Calculated properties

Crystal; System; Method; Remark; Result
gaseous ZrBr3; name: zirconium tribromide; CCSD(T)//ωB97X-D3(BJ); -; vertical IE 7.85 eV
CO₂* on CH-precovered Ir(111), 3.9 CH nm⁻²; lateral cell area: 1.03 nm²; rev-vdW-DF2; this method missed its lab check on clean surfaces; "Ead (negative = bound) -0.22 eV; weakening of adsorption relative to the clean surface (positive if weaker) -0.05 eV"
N vacancy near the interface of Si₃N₄ on the polar faces of Al₀.₂₅Ga₀.₇₅N; 5.3 Å into amorphous Si₃N₄ from interface 2 (N face, (0001̄), of Al₀.₂₅Ga₀.₇₅N), site bonded to 3 Si; HSE06; "one site in one model; this method missed its lab check"; A_iso(29Si) of the atom with the highest spin population, q = 0 -627.5 MHz
trigonal LiNbO₃; carbon incorporated on the niobium sublattice (C_Nb); r2SCAN; -; "shortest C–O bond length, q = +3 1.26 angstrom; distance of the C atom from the lattice site, charge +3 1.17 angstrom; shortest C–O bond length, q = -1 1.30 angstrom; distance of the C atom from the lattice site, charge -1 1.00 angstrom"